First-principles data

* amorphous SiO₂-Al₂O₃-TiO₂-B₂O₃ (molar ratio 50.3:19.5:23.9:6.3): r²SCAN+rVV10 (remark: a learned potential made the glass; this method failed its lab check; its conductivities tend to be low) thermal conductivity at 300 K from Allen-Feldman theory 0.950 W m-1 K-1, thermal diffusivity D at T = 300 K 0.470 mm²/s
* amorphous Al₀.₅₄Y₀.₃₂Sr₀.₁₄O₁.₁₉N₀.₁₆: r²SCAN+rVV10 (remark: a learned potential made the glass; this method failed its lab check; its conductivities tend to be low) Allen-Feldman thermal conductivity at 100 K 0.425 W m-1 K-1, Allen-Feldman thermal conductivity at 150 K 0.595 W m-1 K-1, Allen-Feldman thermal conductivity at 200 K 0.717 W m-1 K-1, Allen-Feldman thermal conductivity at 250 K 0.805 W m-1 K-1, Allen-Feldman thermal conductivity at 400 K 0.947 W m-1 K-1, Allen-Feldman thermal conductivity at 500 K 0.992 W m-1 K-1